Calculated properties

[r²SCAN+rVV10 with HSE06 band edges] P63/mmc Zr(10-10) on R-3m RbLuS2(0001) (remark: this method failed a lab check: a barrier's change between two metals on one substrate): n-type Schottky barrier = 2.97 eV, p-type Schottky barrier = 0.263 eV
[r²SCAN+rVV10 with HSE06 band edges] Ni3S2(10-11) [R32]/ThS2(100) [Pnma] interface (remark: this method failed a lab check: a barrier's change between two metals on one substrate): n-type Schottky barrier = -0.0419 eV, p-type Schottky barrier = 1.69 eV
[r2SCAN] La2ZnO4 (Pnma), (101) surface plane: γ_surf = 0.70 J m-2
[r²SCAN+rVV10 with HSE06 band edges] film of NaI(100) [Fm-3m] on MgTe(10-10) [P6_3mc]: valence band offset E_v(NaI) − E_v(MgTe) = -0.969 eV, conduction band offset E_c(NaI) − E_c(MgTe) = 0.387 eV
[r²SCAN+rVV10] Cu(111) [Fm-3m]/MgPSe3(0001) [R-3] stack: minimum atom–atom distance between film and substrate = 2.32 Å, interface dipole = 0.0166 eV
[r2SCAN] Mn4FeCo3 (Immm): compression modulus = 150 GPa
[r²SCAN+rVV10 with HSE06 band edges] NbS2/GeSe monolayer contact (remark: this method failed a lab check: a barrier's change between two contacts, against spectra): n-type Schottky barrier = 1.86 eV, p-type Schottky barrier = 0.0115 eV
[r2SCAN] HfMoN (P4/nmm): volume = 13.1 Å^3/atom
[r²SCAN+rVV10] Co2MnSi(111) [Fm-3m]/AuSn(0001) [P6_3/mmc] stack: separation work = 3.01 J m-2, minimum atom–atom distance between film and substrate = 2.49 Å, contact potential difference = -0.938 eV
[r²SCAN+rVV10] Mo2C(010) [Pbcn]/LaPd3(110) [Pm-3m] stack: separation work = 3.46 J m-2, minimum atom–atom distance between film and substrate = 2.07 Å
[r²SCAN+rVV10] Nb2O5(100) [C2/c]/Ba5Nb4O15(0001) [P-3m1] stack: separation work = 0.768 J m-2, minimum atom–atom distance between film and substrate = 2.05 Å, interface dipole = 2.15 eV
[r²SCAN+rVV10 with HSE06 band edges] Fm-3m CoSi2(110) on Cmcm NaAlF4(010), fit 2 (remark: this method failed a lab check: a barrier's change between two metals on one substrate): n-type Schottky barrier = 4.30 eV, p-type Schottky barrier = 4.99 eV
[r2SCAN] Ta on InP(110): specific interfacial energy = -0.501 J m-2
[r²SCAN+rVV10] Al(111) [Fm-3m]/Ta2GaC(0001) [P6_3/mmc] stack: separation work = 3.97 J m-2, minimum atom–atom distance between film and substrate = 2.65 Å, contact potential difference = -1.00 eV
[r²SCAN+rVV10] CaH2(011) [Pnma]/GaAs(110) [F-43m] stack: separation work = 1.04 J m-2, minimum atom–atom distance between film and substrate = 1.67 Å, interface dipole = -1.65 eV
[r²SCAN+rVV10] R32 Ni3S2(10-11) on Pnma GaO2H(100) (remark: this method failed a lab check: work of separation): separation work = 0.346 J m-2
[r2SCAN] Nb4O5 (P42/nmc): ρ = 7.02 g cm⁻³, energy above the lowest-energy combination of other phases = 14 meV/atom, cohesive energy per atom = 6.85 eV atom⁻¹
[r2SCAN] Zr3Hf on amorphous Al2O3 (remark: a learned potential made the glass): vacuum WF of the gate electrode with the dielectric removed = 3.40 eV, unrelaxed W_ad = 3.56 J m-2
[r2SCAN] IrSi on a Ge(100) substrate: specific interfacial energy = 1.12 J m-2
[r²SCAN+rVV10] CuAu-I ordered InGaAs2 (P-4m2), (112) surface: γ_surf = 0.74 J m-2
[r²SCAN+rVV10] Cu(001)/ZrO2(110) (polar orthorhombic hafnia type): interfacial spacing d = 2.08 Å
[r²SCAN+rVV10] LuIr2(110) [Fd-3m]/MgSiN2(010) [Pna2_1] stack: minimum atom–atom distance between film and substrate = 2.04 Å, interface dipole = 0.589 eV
[r²SCAN+rVV10] HfIr3(100) [Pm-3m]/Ti3InN(100) [Pm-3m] stack: separation work = 5.38 J m-2, minimum atom–atom distance between film and substrate = 2.17 Å, contact potential difference = 1.47 eV
[r²SCAN+rVV10] Y(0001)/Sb2Te3 monolayer contact (remark: the sheet didn't stay whole): work per unit area to rigidly separate the interface = 3.64 J m-2, height of the monolayer above the substrate surface = 2.41 Å, contact work function = 3.31 eV, vacuum level shift on adding the 2D layer = 1.29 eV